| compound | space group | case | method | remark | result |
|---|---|---|---|---|---|
| amorphous InGaZnO_x (In/Ga/Zn molar ratio 4/2/3) | - | O atom (bonded to 2 In and 1 Ga; to 1 In, 1 Ga and 1 Zn without the defect; 3.36 Å from the defect) at interstitial H (charge +1; as a hydroxyl; nearest metals Zn at 2.5 Å, In at 2.6 Å, Ga at 2.6 Å, In at 3.3 Å and Ga at 3.4 Å) | r2SCAN meta-GGA | not checked against measurements; a learned potential made the glass; includes a lasting rearrangement of the glass; without the cell's charged background, about 0.2 eV higher per unit of positive charge; with the core hole its sign may differ | initial-state oxygen 1s core-electron binding energy minus its mean value in the film without defects 0.04 eV; initial-state oxygen 1s core-electron binding energy minus that of the same atom without the defect -0.21 eV |
| fluorinated (111)-oriented slab of bixbyite In2O3 with 3.4 × 10¹⁴ fluorine atoms per cm² | - | reaction InCl* + F* + HCl(g) → InCl2* + HF(g) at a top In atom (originally bonded to 3 O and 3 F), 1.78 nm² surface cell | ωB97M-V//r2SCAN+rVV10 | not checked against measurements; a state may be metastable | reaction energy of the ligand's uptake -0.36 eV |
| ordered Sc0.125Al0.875N | Cm | silver incorporated on the scandium sublattice (Ag_Sc), ordered alloy | DD-RSH-CAM | a further charge may be stable | minimum stable charge state -2 e |
| SiF2N(CH3)2(ads) → SiFN(CH3)2(ads) + F(ads) on Si-terminated TaSi2(10-12) | - | - | harmonic transition-state theory on rev-vdW-DF2 | this method missed its lab check on barriers | log₁₀ of the forward rate constant k_f (s⁻¹) at 200 °C 1.1; log₁₀ of the forward rate constant k_f (s⁻¹) at 300 °C 3.2; log₁₀ of the forward rate constant k_f (s⁻¹) at 400 °C 4.6; log10 of the backward rate constant in site⁻¹ s⁻¹ at 300 °C and unit coverages 7.8 |
| D024 TiPt3 | P63/mmc | r2SCAN structure | r2SCAN+SOC | - | average carrier speed at the Fermi level 2.52 ×10⁵ m/s |
| Si(100)-(2×1), with one H on each dimer atom | - | reaction Ru(tmm)(CO)3 → Ru(tmm)(CO)2* + CO (Ru(tmm)(CO)3 = tricarbonyl(trimethylenemethane)ruthenium) at a full inhibitor layer of butylphosphonic acid (bound by BuPO3H2 + H* → PC4H10O3* + H2; 5.1 per nm²), less one molecule per cell,, 1.18 nm² cell | HSE06-D3(BJ)//r2SCAN+rVV10 | not checked against measurements; from a constrained structure, not a true saddle | ΔE‡ relative to the separated reactants 5.80 eV; E_TS − E_IS, with the adsorbed state as initial state (IS) 6.34 eV; shift of the transition-state energy by the inhibitor, inhibited less uninhibited surface, each at its best site 4.61 eV |
| the Si vacancy on Mo/Si-terminated A15 Mo3Si(100) | - | ideal cut, lowest-energy termination | RPBE + transition-state theory with r2SCAN vibrations | the same calculation in r2SCAN missed its lab check on pure metals' adatoms; a lower path may exist | common logarithm of the diffusion constant of an individual defect in cm² s⁻¹ at 300 °C along the faster of two perpendicular surface axes -22.0; log10 of the larger surface mass-transport diffusivity δD (cm³/s) of two orthogonal in-plane directions, at 100 °C for a crystal of stoichiometric composition -77.5; log10 of the larger surface mass-transport diffusivity δD (cm³/s) of two orthogonal in-plane directions, at 300 °C for a crystal of stoichiometric composition -52.9; log10 of the larger surface mass-transport diffusivity δD (cm³/s) of two orthogonal in-plane directions, at 400 °C for a crystal of stoichiometric composition -46.0 |
| amorphous InGaZnO_x (In/Ga/Zn molar ratio 5/1/3) | - | O atom (bonded to 3 In and 1 Ga at 1.86 to 2.39 Å), pristine, quenched model 3 | r2SCAN meta-GGA | such values missed their lab check; a learned potential made the glass | C_Q (e²qQ/h) of ¹⁷O 2.06 MHz; electric-field-gradient (EFG) asymmetry η 0.32 |